{"compound": "TiAl3", "space_group": "I4/mmm", "system": "(101) surface, D022 structure, 17.4 Å slab, relaxed in the 1×1 cell, cut between atomic planes 0.87 Å apart, with Al outermost on both sides, on one of the slab's two faces, for the outermost Al atom", "method": "DFT (r2SCAN)", "remark": "r2SCAN probably overstates the clean faces' magnetism", "shortest aluminum–aluminum separation, lesser of 2 distinct values [Å]": 2.63, "shortest Al-Al distance, higher of its 2 distinct values [Å]": 2.657, "atomic magnetic moment, the lower of its 2 distinct values [μB]": 0.00, "μ_max of 2 distinct atomic magnetic moments [μB]": 0.02}